DFT results

[DFT-HSE06] orthorhombic NbPtSi (Pnma), (001) surface plane, 14.7-Å-thick slab: D(E) averaged from about 0.2 eV below to about 0.2 eV above E_F = 0.500 states/eV per atom
[SOGGA] cubic UCo (I213), (110) surface plane, 8.8-Å-thick slab: maximum spin magnetic moment on a single atom = 1.062 μ_B
[DFT-r2SCAN] monoclinic Nb2CrMn3Ru6 (C2/m): net magnetic moment μ = 1.11 μB/atom
[DFT-r2SCAN] monoclinic Ag2HgGeSe3Te (Cm): formation enthalpy = -0.21 eV per atom
[DFT-PBEsol] rhombohedral Rb2CdSnCl6 (R-3), (10-10) surface plane, 8.7-Å-thick slab: calculated minimum vertical band gap = 2.843 eV
[DFT (LDA)] InAl8 (I4/mmm), (001) surface, 6.0 Å film (remark: doubtful): D(E) averaged from about 0.2 eV below to about 0.2 eV above E_F = 0.561 states/eV per atom
[DFT (LDA)] hexagonal Mg3Y3AgZn2 (P-62m), (10-10) surface plane, 12.9-Å-thick slab: work function = 2.63 eV
[DFT-r2SCAN] triclinic Sc5GeTe5 (P-1), Se substituting for Te (site 3 of 3), 1 out of 15: lattice constant a = 5.782 angstrom, b lattice parameter = 7.094 angstrom, unit-cell parameter c = 8.161 angstrom, ⟨d⟩ from the doped site to its 5 NNs = 2.826 angstrom, lattice volume change on a per-atom basis = -1.188 %
[HSE06+D3(BJ)] orthorhombic ordered ZrBr0.5Cl2.5 (Amm2), Te substituting for Br, 1 out of 4 (remark: doubtful: it includes the strain energy of another functional's geometry): substitution energy E_sub = 1.59 eV
[DFT-HSE06] triclinic MoRuCoAl9 (P1), neutral vacant Al site (site 4 of 5), periodic cell with 36 atoms: D(E) averaged from about 0.4 eV below to about 0.4 eV above E_F = 0.156 states/eV per atom, spin polarization ratio near the Fermi energy = -3.88 %, net spin magnetisation per cell = 5.29 μ_B, maximum spin magnetic moment on a single atom = 1.736 μ_B
[DFT-HSE06] PdAg2F6 (P-31m), neutral Pd-on-Ag antisite, 27-atom cell: calculated largest energy gap near the Fermi level = 1.203 eV, calculated HOMO-LUMO energy gap ΔE_HL = 0.000 eV, net spin magnetisation per cell = 1 μ_B, maximum spin magnetic moment on a single atom = 1.480 μ_B
[SOGGA] rhombohedral Ge6SnSe8 (R-3) (remark: doubtful: it includes the strain energy of another functional's geometry): formation enthalpy = -0.19 eV per atom
[DFT-PBEsol] trigonal MnFePdNi (P3m1), (11-20) surface plane, 3.8-Å-thick slab: average nearest-neighbor distance ⟨d_NN⟩ = 2.418 angstrom, film thickness measured between the outermost atomic centers = 2.864 angstrom, shortest interatomic contact = 2.318 angstrom
[DFT-r2SCAN] Hf4Ru3Ir (I4/mmm), (100) surface, 9.1 Å film: average nearest-neighbor distance ⟨d_NN⟩ = 2.721 angstrom, film thickness measured between the outermost atomic centers = 6.936 angstrom, shortest interatomic contact = 2.635 angstrom
[DFT-PBEsol] NaAcTe2 (R-3m): calculated largest energy gap near the Fermi level = 1.525 eV, calculated HOMO-LUMO energy gap ΔE_HL = 1.525 eV
[DFT-HSE06] La2RuIr3 (P63/mmc), (10-10) surface, 4.7 Å film: D(E) averaged from about 0.2 eV below to about 0.2 eV above E_F = 0.575 states/eV per atom